DFT results

a-SiO2 with a low mass density, one Ne atom, most stable site in a single supercell, center 3.08 Å from the nearest unperturbed host atom, shortest guest–host distance d(Ne–O) = 3.08 Å, static | r2SCAN+rVV10 (remark: the glass is a bond-switching model) | harmonic wavenumber of the guest with the glass held still (highest mode) 60 cm-1 | harmonic wavenumber of the guest with the glass held still (2nd highest mode) 40 cm-1
gaseous CH2FCF2, name: 1,1,2-trifluoroethyl radical | ωB97M-V//ωB97X-D3(BJ) | change in the cation's energy on relaxing from the neutral's geometry -1.52 eV | change in the anion's energy on relaxing from the neutral's geometry (the anion is in loosely held pieces) -1.78 eV
Ir (Fm-3m, No. 225), Os substituting for Ir at the (111) coherent twin boundary | RPBE on r2SCAN geometries (remark: not checked against measurements) | segregation energy (on the site nearest the fault plane, negative if bound) -0.032 eV
the reaction MoCl* → Mo* + Cl* on Mo(321) precovered with 16.2 Si per nm², 1.11 nm² cell | rev-vdW-DF2 (remark: this method missed its lab check on clean surfaces' barriers; the surface itself rearranges; the layer rearranges into a higher form than its reference, and a lower one may exist) | reverse activation barrier from the separately adsorbed products 0.44 eV